DFT results

According to r2SCAN, Nb1 V1 W1 (space group Imma, no. 74) has a mean Nb Bader volume of 15.8 Å³, a mean V Bader volume of 12.1 Å³ and a mean W Bader volume of 20.9 Å³.

At the r2SCAN level, Co5 Sb1 Sc12 (space group Immm, no. 71) shows a mean Sc Bader volume of 14.0 Å³, a mean Co Bader volume of 26.1 Å³ and a mean Sb Bader volume of 40.8 Å³.

At the r2SCAN level, Ag1 In3 Mg6 (space group P21/m, no. 11) shows a mean Mg Bader volume of 8.9 Å³, a mean Ag Bader volume of 46.2 Å³ and a mean In Bader volume of 39.0 Å³.

According to r2SCAN, Eu1 Ge2 Zn2 (space group I4/mmm, no. 139) has a mean Eu Bader volume of 20.4 Å³, a mean Zn Bader volume of 15.8 Å³ and a mean Ge Bader volume of 22.9 Å³.

According to r2SCAN, Cu1 Ga1 La4 (space group P21/m, no. 11) has a mean La Bader volume of 27.9 Å³, a mean Cu Bader volume of 28.9 Å³ and a mean Ga Bader volume of 32.2 Å³.

At the r2SCAN level, Nb6 O13 (space group C2/m, no. 12) shows a mean Nb Bader volume of 10.4 Å³ and a mean O Bader volume of 14.7 Å³.

According to r2SCAN+rVV10, Ge2 Si1 Te3 Y6 (space group C2/m, no. 12) has a mean Y Bader volume of 16.6 Å³, a mean Ge Bader volume of 35.7 Å³, a mean Si Bader volume of 35.6 Å³ and a mean Te Bader volume of 40.7 Å³.

At the r2SCAN level, Ba1 Cu1 Ga2 Zn1 (space group I-4m2, no. 119) shows a mean Ba Bader volume of 25.8 Å³, a mean Cu Bader volume of 18.3 Å³, a mean Zn Bader volume of 18.3 Å³ and a mean Ga Bader volume of 21.9 Å³.

At the r2SCAN+rVV10 level, CsUSe2 (space group R-3m) shows a mean Cs Bader volume of 37.6 Å³, a mean U Bader volume of 23.0 Å³ and a mean Se Bader volume of 37.0 Å³.

According to r2SCAN, Bi1 Eu1 O6 Ra2 (space group R-3, no. 148) has a mean Ra Bader volume of 26.8 Å³, a mean Eu Bader volume of 14.4 Å³, a mean Bi Bader volume of 12.2 Å³ and a mean O Bader volume of 14.6 Å³.

At the r2SCAN level, Co1 Ga2 Sc1 (space group Pnma, no. 62) shows a mean Sc Bader volume of 11.4 Å³, a mean Co Bader volume of 15.6 Å³ and a mean Ga Bader volume of 17.1 Å³.

According to r2SCAN, O6 Sb2 Zn1 (space group P-31m, no. 162) has a mean Zn Bader volume of 9.6 Å³, a mean Sb Bader volume of 8.9 Å³ and a mean O Bader volume of 12.9 Å³.